DFT-r2SCAN predicts that Y3Rh2Ir (space group P-3m1) (remark: metallic, and in good metals electrons carry most of the heat) has a bulk over shear modulus of 3.35, a longitudinal sound speed of 4.34 km/s, a transverse sound speed of 2.00 km/s, a mean sound speed of 2.26 km/s, a Debye temperature of 248 K and a minimum lattice thermal conductivity of 0.63 W/(m K). DFT-r2SCAN gives La2MoO10Se2 (space group P-1) a bulk over shear modulus of 1.97, a longitudinal sound speed of 4.62 km/s, a transverse sound speed of 2.54 km/s, a mean sound speed of 2.83 km/s, a Debye temperature of 340 K and a minimum lattice thermal conductivity of 0.88 W/(m K).